oxygen vacancy (V_O) close to the interface between amorphous Al2O3 and amorphous SiO2, 2.6 Å into the amorphous Al2O3 from interface 1, at a site bonded to 3 Al | HSE (remark: one site in one model; a nearby site is lower; a lower state of another sort isn't counted; not converged with the cell's size; a lower structure may be missing; this method missed its lab check) | effective correlation energy U (negative for negative-U behavior), charge state +1: 1.05 eV
reaction Cu(hfac)2* → Cu(hfac)* + hfac* on Al-terminated θ-CuAl2(001) precovered with 2.7 CH3 per nm², 1.83 nm² cell, hfac: hexafluoroacetylacetonate | harmonic transition-state theory on r2SCAN+rVV10//rev-vdW-DF2 (remark: the same calculation in rev-vdW-DF2 missed its lab check on clean surfaces' barriers; the surface itself rearranges; it may split as it lands; the saddle has no imaginary mode on a rigid slab; may be too fast, as any rise to the separated fragments isn't counted) | decadic logarithm of the forward rate coefficient in s⁻¹ at 200 °C: 10.9 | decadic logarithm of the forward rate coefficient in s⁻¹ at 300 °C: 11.2 | decadic logarithm of the forward rate coefficient in s⁻¹ at 400 °C: 11.4
Al2NiSc in Cmcm, (011) top surface, current in that plane and perpendicular to [100], single crystal with fully diffuse surfaces | r2SCAN + a Boltzmann size-effect model (remark: not checked against measurements; its bulk resistivity comes from a calculation that missed its lab check) | square-wire resistivity at 295 K and 5 nm linewidth: 68.2 uOhm cm | square-wire resistivity at 295 K and 10 nm linewidth: 44.5 uOhm cm | square-wire resistivity at 295 K and 20 nm linewidth: 32.8 uOhm cm
isolated Ag⁰–Cs⁰ atom pair, lowest electronic state found, relative to the separate atoms | scalar-relativistic CCSD(T) (remark: not checked against measurements) | V(r = 1.6 Å): 22.50 eV | V(r = 1.8 Å): 9.837 eV | V(r = 2 Å): 4.038 eV | V(r = 2.2 Å): 1.279 eV | V(r = 2.4 Å): -0.120 eV | V(r = 2.6 Å): -0.874 eV
diamond cubic Si in Fd-3m, Gd on Si's site | HSE (remark: not converged with the cell's size; a charge may not be stable; not checked against measurements) | ZPL (h⁺ capture at q = -1): 0.62 eV
amorphous indium-gallium oxide (1:1 In:Ga), H atom (of a hydroxyl; nearest O at 0.980 and 1.90 Å; its O has In at 2.23 Å (which has 5 O), In at 2.27 Å (6 O), In at 2.43 Å (6 O)) at an O vacancy holding two H (charge +2; as one H on metal and a hydroxyl; the missing O was bonded to 2 In and 1 Ga; nearest metals Ga at 1.9 Å, In at 2.3 Å, In at 2.3 Å, Ga at 3.6 Å and In at 3.7 Å) | r²SCAN (remark: such values missed their lab check, which had only other elements; a learned potential made the glass) | quadrupolar coupling C_Q(²H): 0.250 MHz | quadrupolar asymmetry parameter ηQ: 0.06
gas-phase reaction SnF → Sn + F | a collision-limit estimate on CCSD(T)//PBE0-D3(BJ) (remark: not checked against measurements; spin-orbit coupling is treated only roughly) | maximum possible log10 k∞ at 200 °C, k∞ in s⁻¹: -36.0 | maximum possible log10 k∞ at 300 °C, k∞ in s⁻¹: -27.2 | maximum possible log10 k∞ at 400 °C, k∞ in s⁻¹: -21.0
the Σ83 (119)[1-10] symmetric tilt grain boundary in fluorite CoSi2 | PBEsol + Landauer transport (remark: the same calculation in r2SCAN missed its lab check on pure metals' clean boundaries; a lower structure may exist) | RA: 1.25 fΩ m² | average reflection probability R: 50.1 % | areal Landauer conductance: 0.4006 ×10¹⁵ S/m²
Σ3 asymmetric tilt GB in fcc Ir, (331) plane of one grain facing (5 5 11) of the other, tilt axis [1-10] | GGA-PBEsol (remark: the same calculation in r2SCAN missed its lab check) | σGB (grain boundary energy): 0.896 J m⁻²
amorphous indium-gallium oxide (1:5 In:Ga), Ga atom (bonded to 4 O; 3.93 Å from the defect) at an O vacancy (charge +2; the missing O was bonded to 3 Ga; nearest metals Ga at 2.0 Å, Ga at 2.2 Å, Ga at 2.3 Å, Ga at 3.2 Å and Ga at 3.9 Å) | r²SCAN (remark: not checked against measurements; a learned potential made the glass; without the cell's charged background, about 0.2 eV higher per unit of positive charge; with the core hole its sign may differ) | initial-state Ga 1s core-level binding energy shift relative to the Ga average in the defect-free film: 0.43 eV | initial-state Ga 1s core-level shift (CLS) from the same atom's binding energy in the pristine structure: 0.01 eV
4H-SiC(0001), with one OH on each top Si atom, ordered monolayer of the silanetriol C12H28O3Si (O-H* + R-Si(OH)3 → O-Si(OH)2R* + H2O, R = dodecyl), 3.49 molecules per nm², 2 per cell | rev-vdW-DF2 (remark: this kind of calculation missed its lab check; on the hexagonally stacked one of this polytype's two terraces; such changes were mostly too negative; the silanes aren't cross-linked) | ΔΦ (vacuum level shift, no band bending): 0.99 eV
surface reaction cyclo[C(CH2CH3)(SiCl2)CHCHCHCH](ads) → cyclo[C(CH2CH3)(SiCl)CHCHCHCH](ads) + Cl(ads) on NiSi(111) with mixed Ni/Si termination | harmonic transition-state theory on optB88-vdW//rev-vdW-DF2 (remark: the same calculation in rev-vdW-DF2 missed its lab check on barriers; the saddle has no imaginary mode on a rigid slab; the barrier may be too low, as DFT didn't follow the whole path) | decadic logarithm of the forward rate coefficient in s⁻¹ at 200 °C: 10.7 | decadic logarithm of the forward rate coefficient in s⁻¹ at 300 °C: 11.0 | decadic logarithm of the forward rate coefficient in s⁻¹ at 400 °C: 11.2
aqueous [Hg(C2H8N2)(H2O)4]²⁺, octahedral, singlet, ligand bound by 2 amine N; ligand, in any protonation state: ethylenediamine | B3LYP-D4/C-PCM with 12 explicit outer waters | mean Hg–N_amine distance: 2.354 Å | average Hg–OH₂ bond length: 2.514 Å | number of solute–outer water hydrogen bonds with the solute as donor: 12 | number of H-bonds accepted by the solute from the outer waters: 4
aqueous cleavage of the Si-H bond of Si(OSiH3)3-H (a cluster model of silicon's native oxide) by water (helped by H3PO4), 3 further explicit waters, etchant at 1 mol/L, associative path | ωB97M-V/SMD//B3LYP-D4 (remark: this method missed its lab check; in ωB97M-V/SMD it lies below a neighboring minimum, so is no barrier from that side) | G(TS1) − G(separated reactants) for Si–O formation at 25 °C: 68.8 kJ/mol
thermal ALD of NbSi2 on Si-terminated NbSi2(10-12) from NbCp(CO)4, then SiCl4, then H2, doses: 10 Pa for 2 s then 100 Pa for 10 s then 100 Pa for 10 s, with 5 s purges | a mean-field microkinetic model on r2SCAN+rVV10//rev-vdW-DF2 (worse than guessing on published processes) (remark: this model missed its lab check; the model has no sink for the precursor's carbon, so any that stays limits growth; saturation is unsure, as dense layers rebuild the surface; no growth of NbSi2, with solid SiC favoured; that may be false, as this functional puts deposition too far uphill) | net per-cycle Nb growth at 200 °C: 0.00 atoms/nm² | net per-cycle Si growth at 200 °C: 0.00 atoms/nm² | net per-cycle Nb growth at 300 °C: 0.00 atoms/nm² | net per-cycle Si growth at 300 °C: 0.00 atoms/nm² | net per-cycle Nb growth at 400 °C: 0.00 atoms/nm² | net per-cycle Si growth at 400 °C: 0.00 atoms/nm²
single Ir atom on freestanding 1H-WS2 monolayer with two adjacent S vacancies in the top S layer, where it lands from above | r2SCAN+rVV10 (remark: this method missed its lab check) | height above the mid-plane of the sheet: 1.75 Å
gaseous Ir(EtCp)(cod), cod: 1,5-cyclooctadiene | ωB97M-V//PBE0-D3(BJ) | ground-state spin multiplicity (2S+1): 1
clean (110) surface of molybdenum, reaction InCp → In* + C5H5* (InCp = (cyclopentadienyl)indium), 1.12 nm² cell | RPBE//r2SCAN+rVV10 (remark: r2SCAN+rVV10 missed its lab check on barriers; a higher saddle may lie on the way) | apparent barrier (transition state vs. separated reactants): -0.81 eV
amorphous In-Ga-Zn-O (In:Ga:Zn = 4:1:1), In atom (bonded to 4 O; 3.60 Å from the defect) at an O vacancy (charge 0; the missing O was bonded to 1 In and 2 Ga; nearest metals Ga at 1.4 Å, In at 1.9 Å, Ga at 2.0 Å, In at 3.5 Å and In at 3.6 Å) | HSE06 on r2SCAN geometries (remark: such values missed their lab check, which had only other elements; a learned potential made the glass) | ¹¹⁵In quadrupolar coupling constant C_Q: -170 MHz
gaseous InMe3(NMe3), name: trimethyl(trimethylamine)indium | B2GP-PLYP-D3(BJ)//ωB97X-D3(BJ) (remark: not checked against measurements; the ion is at best metastable) | VDE of the anion (dissociated into weakly bound fragments): 1.04 eV
atomic Br adsorbed on Mo/Si-terminated tetragonal MoSi2(110) | rev-vdW-DF2 (remark: this method missed its lab check) | Ead (negative = bound): -3.31 eV | ΔE_form (ref. HBr(g) and H2(g)): -1.62 eV
bare 2×1-reconstructed diamond(100), dimers symmetric, following oxygen adsorption to 15.8 × 10¹⁴ cm⁻², reaction 1/2 O2(g) → O(surface), 1.01 nm² cell | rev-vdW-DF2//r2SCAN+rVV10 (remark: r2SCAN+rVV10 missed its lab check on metals; a rebuilt layer, which a real surface needn't reach; r2SCAN+rVV10's magnetism here may be an artefact) | mean ΔE_rxn from zero up to this coverage: -2.93 eV | mean ΔE_rxn from 7.9 nm⁻² up to this coverage: -3.03 eV
polar orthorhombic (Pca21) HfO2 with Al on 12.5% of the cation sites and compensating vacancies on 3.12% of the O sites, stress-free, one quasi-random Hf28Al4O62 cell | HSE (remark: not checked against measurements; a more distorted form of the stress-free polar phase is lower) | ⟨ε∞⟩: 4.20
amorphous InGaZnO4, O atom (bonded to 1 In, 1 Ga and 2 Zn at 1.93 to 2.16 Å), defect-free, quenched sample 6 | LAK on r2SCAN geometries (remark: such values missed their lab check; a learned potential made the glass) | NQCC C_Q for ¹⁷O: -1.04 MHz
one Pt atom on free-standing graphene with a single C vacancy, at 6% biaxial tension, at the transition state for passing through | r2SCAN+rVV10 | magnitude of z relative to the sheet midplane: 0.00 Å | electrons lost by Pt according to Bader charge analysis: 0.36 e | μ_Pt (Hirshfeld): 0.00 Bohr magnetons | total magnetisation: 0 Bohr magnetons | shortest Pt–C interatomic distance: 1.87 Å | energy cost of deforming the sheet: 0.33 eV
gas-phase reaction W(C2Me2)(CO)5 → W(C2Me2)(CO)4 + CO, C2Me2: 2-butyne | r2SCAN-D4//PBE0-D3(BJ) (remark: this method missed its lab check) | BDE at 298 K: 95.1 kJ/mol
Si dangling bond (backed by two Si and one O) with B in place of the Si near the interface of HfO2 on Si(001), 0.5 Å into the Si from interface 1, the upper (001) face of Si against HfO2 | HSE (remark: one site in one model) | net spin moment, q = 0: 0.00 Bohr magnetons | shortest bond length of the B atom, to O, charge state 0: 1.36 Å | Q(B) from IAO analysis, charge state 0: 0.04 e
gaseous Ti(C5Me5)(OMe)2, name: dimethoxo(pentamethylcyclopentadienyl)titanium | ωB97M-V//ωB97X-D3(BJ) (remark: not checked against measurements; a ground state's spin is unsure; more diffuse functions might bind the anion more; the ion is at best metastable) | EA_adiab: -0.05 eV | vertical photodetachment energy of the anion: 0.05 eV
wurtzite aluminum nitride, Gd on the Al site | r2SCAN with HSE06 band edges | q_max (stable charge states): 1 e | lowest stable charge state: 0.00 e
amorphous SiO2 surface with an OH density of 4.1 nm⁻², reaction O-H* + HfCp(NMe2)3 → O-Hf(C5H5)(NMe2)2* + HNMe2 (HfCp(NMe2)3 = (cyclopentadienyl)tris(dimethylamido)hafnium) at a full inhibitor layer of 1,3-dimethylimidazol-2-ylidene (bound by IMe + H* → C5H9N2*; 0.7 per nm²), 1.45 nm² cell | r2SCAN+rVV10 (remark: not checked against measurements; an unconfirmed saddle; one patch of a glass that a learned potential made; the slab has a lower form) | apparent barrier (transition state vs. separated reactants): -1.06 eV | shift of the transition-state energy by the inhibitor, inhibited less uninhibited surface, each at its best site: 0.53 eV
amorphous indium-zinc oxide (2:1 In:Zn), O atom (bonded to 3 In and 1 Zn; 2.99 Å from the defect) at interstitial H (charge +1; as a hydroxyl; nearest metals Zn at 2.3 Å, In at 2.6 Å, In at 2.7 Å, In at 2.8 Å and In at 2.8 Å) | LAK on r2SCAN geometries (remark: such values missed their lab check; a learned potential made the glass) | NQCC C_Q for ¹⁷O: 1.51 MHz
the aqueous reaction HCl + Al(OH)2(NHAl(OH)2(H2O))(H2O) → Al(OH)2(NH2)(H2O) + AlCl(OH)2(H2O), undissociated molecules at 1 mol/L in pure water, no explicit solvent | LC-ωPBE-D3(BJ)/SMD//B3LYP-D4 (remark: checked against only a few measurements) | Gibbs free energy change for the reaction at 25 °C: -69.3 kJ/mol